Calculated properties

ScTi [Pmma]
functional: optB88-vdW
remark: doubtful: it includes the strain energy of another functional's geometry
enthalpy of mixing ΔH_mix with respect to pure P63/mmc titanium and P63/mmc scandium: 64.34 meV per atom

ScTi7 [P-6m2]
functional: r2SCAN-L
remark: doubtful: it includes the strain energy of another functional's geometry
enthalpy of mixing ΔH_mix with respect to pure P63/mmc titanium and P63/mmc scandium: 27.82 meV per atom